DFT results

vdW-DF-C09 gives Pd$_3$ScZn$_2$ (P4/mmm) a ΔE$_f$ of -0.71 eV per atom.
HSE06 hybrid DFT gives AgCu$_3$ (C2/m) a calculated electronic band gap of 0.00 eV.
TASK predicts that Ba$_3$MgSe$_9$Ta$_2$ (P-3m1) has a hole effective mass m$_h$* harmonically averaged over directions of 0.531 m_0.
DFT (PBEsol) predicts that Ba$_2$Na$_2$O$_2$S$_4$U (P-1) (+3% (001) biaxial strain) has a calculated minimum direct band gap of 1.384 eV.
SCAN gives Se$_5$Sn$_3$TeZn$_3$ (P3m1) a ΔE$_f$ of -0.39 eV per atom.
DFT-LDA gives Hg$_2$PbS$_3$ (Cc) an electron effective mass of 0.24 m_0.
PET-MAD-S 1.6 (machine-learned potential) predicts that PRu (Immm) has a G$_{VRH}$ of 41.81 GPa, an E$_{VRH}$ of 118.2 GPa, a Poisson's ratio (Voigt–Reuss–Hill average) of 0.414, a polycrystalline P-wave velocity of 5.897 km/s, a transverse sound velocity v$_t$ of the polycrystalline aggregate of 2.261 km/s and a θ$_D$^el of 321.4 K.
r2SCAN meta-GGA predicts that BiTi$_2$ (I4/mmm) (P = 4 GPa) has a DOS near E$_F$ (about ±0.2 eV) of 1.023 states/eV per atom.